- Ca4BiO3 in P63/mmc: r²SCAN, for the best-conducting or the mean polarisation energy of the lowest-lying plasmon mode for the most conducting or the mean polarization 2.99 eV
- Ba4Rh6O19 in I23, wavelength: 633, thickness: 10: r²SCAN, for the best-conducting or the mean polarisation (remark: above a zero of ε1 at 1.61 eV that is too damped to count) energy of the lowest-lying plasmon mode for the most conducting or the mean polarization 22.03 eV
- Ba2Pb5Te2 in P4/nmm: r²SCAN, for the best-conducting or the mean polarisation energy of the lowest-lying plasmon mode for the most conducting or the mean polarization 11.00 eV
- In12Cd12Na5 in I-43m, no. 217: r²SCAN, for the best-conducting or the mean polarisation (remark: above a zero of ε1 at 0.21 eV that is too damped to count) energy of the lowest-lying plasmon mode for the most conducting or the mean polarization 9.30 eV
- La2NiTe6 in Amm2, wavelength: 633, thickness: 10: r²SCAN, for the best-conducting or the mean polarisation (remark: above a zero of ε1 at 2.24 eV that is too damped to count) energy of the lowest-lying plasmon mode for the most conducting or the mean polarization 15.61 eV
- Ni2USi2 in I4/mmm, no. 139: r²SCAN, for the best-conducting or the mean polarisation (remark: above a zero of ε1 at 0.63 eV that is too damped to count) energy of the lowest-lying plasmon mode for the most conducting or the mean polarization 17.44 eV
- ZrHf2LiN4 in P4/mmm, no. 123: r²SCAN, for the best-conducting or the mean polarisation energy of the lowest-lying plasmon mode for the most conducting or the mean polarization 1.80 eV
- K2NiF4-type RuBa2O4: r²SCAN, for the best-conducting or the mean polarisation energy of the lowest-lying plasmon mode for the most conducting or the mean polarization 1.25 eV